When a 2D slab of ordered Ga0.5Al0.5Se0.5S0.5 (bilayer, 180° twist, Se on top of Se) is calculated with HSE06+D3 (remark: doubtful), the E_vac − E_VBM is 5.50 eV.

When CrMoAs4 (P-3m1) (2/2 superlattice) is calculated with MACE-MPA-0 (machine-learned potential) (remark: doubtful: it relaxed to a cell whose proportions differ from the given one's by over 8%), the formation energy per atom is -0.08 eV/atom.

When molybdenum monoarsenide (I4_1md) is calculated with PBEsol+DMFT, the largest long-lived d-shell local moment in the paramagnetic state is 0.119 μB, the maximum equal-time d-shell moment is 1.756 μB and the quasi-particle mass in units of the bare band mass is 1.142.

We ran SevenNet-0 (machine-learned potential) on ordered PbSe0.5S0.5 (R-3m) (2/2 superlattice) and found that its bulk modulus B_0 is 45 GPa.

When a 2D slab of silicon disulfide is calculated with HSE06+D3, the E_vac − E_VBM is 7.03 eV.

We ran RPA@r2SCAN on VMoB3 (Amm2) (1/1 superlattice) and found that its formation energy per atom is -0.59 eV/atom.

We ran rev-vdW-DF2 on TiPt2Se3S3 (R3) (1/1 superlattice) and found that its average electron effective mass is 1.17 m_0.

When ordered CdSi0.5Ge0.5N2 (I-4) (3/3 superlattice) is calculated with HSE06, the theoretical density is 6.398 g/cc, the nearest-neighbor distance averaged over all atoms is 1.910 Å, the unit-cell parameter a is 4.849 Å, the lattice parameter c is 25.27 Å, the average bond length from Si to its 4 closest atoms is 1.750 Å and the average bond length from Ge to its 4 closest atoms is 1.854 Å.

When Fe2CoAl2Ga2 (Cmm2) (2/2 superlattice) is calculated with PBEsol, the V/N is 12.9 Å3/atom.

When MoWPt2Pd2 (Pmm2) (1 + 1 superlattice) is calculated with r2SCAN, the formation energy per atom is -0.24 eV/atom.

When HfW2N (P4/nmm) is calculated with HSE06, the calculated energy gap is 0.00 eV.

When MnPtS4 (C2/m) is calculated with LDA, the magnetic moment is 0.49 μB per atom.

When ordered AlAs0.5P0.5 (P-6m2) (3/3 superlattice) is calculated with PBEsol, the Debye characteristic temperature from elastic data is 436.6 K.

When a sheet of CoSe is calculated with r2SCAN, the calculated energy gap is 0.00 eV.

We ran r2SCAN on LaCePt8 (P4/nmm) (2/2 superlattice) and found that its density of states within about 0.4 eV of the Fermi energy is 1.171 states/eV per atom.

When CaRhGeN (P4/nmm) is calculated with HSE06, the formation energy per atom is -0.79 eV/atom.

When Lu6Al2CO (P4/mmm) (1 + 1 superlattice) is calculated with SevenNet-l3i5 (machine-learned potential), the formation energy per atom is -0.95 eV/atom.

When FeCoPt2 (Pmm2) is calculated with PET-OMat-S (machine-learned potential), the V/N is 13.4 Å3/atom.

We ran PET-MAD-S 1.6 (machine-learned potential) on LiSePS (Pm) and found that its bulk modulus B_0 is 31 GPa.

We ran BEEF-vdW on Ta3Ti3WIr5 (Cmmm) (2/2 superlattice) and found that its density of states within about 0.4 eV of the Fermi energy is 0.761 states/eV per atom.

We ran r2SCAN+rVV10 on zirconium diselenide (R3m) and found that its calculated energy gap is 0.19 eV. Experiment gives ZrSe2 (P-3m1) a band gap of 1.2 eV.

We ran HSE03 on MgIrRuCoC (Pmm2) (4/4 superlattice) and found that its calculated energy gap is 0.00 eV.

We ran OFR2 on NaLaNiCuAs2 (P3m1) (1/1 superlattice) and found that its density of states within about 0.4 eV of the Fermi energy is 0.548 states/eV per atom.

When Rh6FeIr (P-6m2) (1/1 superlattice) is calculated with TM (remark: doubtful: it includes the strain energy of another functional's geometry), the formation energy per atom is -0.01 eV/atom.